Calculated properties

At the r²SCAN level, an H atom (neighbours Zn at 1.72 Å (which has 3 O), In at 1.93 Å (4 O); nearest O at 2.87 and 2.87 Å) at an O vacancy holding two H (charge 0; as two H on metals; the missing O was bonded to 2 In and 2 Zn; nearest metals Zn at 2.1 Å, In at 2.2 Å, Zn at 2.6 Å, In at 3.2 Å and Ga at 3.4 Å) in low-density a-InGaZnO4 (ρ = 5.24 g/cm³) (remark: such values missed their lab check, which had only other elements; a learned potential made the glass; includes a lasting rearrangement of the glass) shows a quadrupole coupling C_Q of ²H of 0.058 MHz and a field-gradient asymmetry η of 0.20.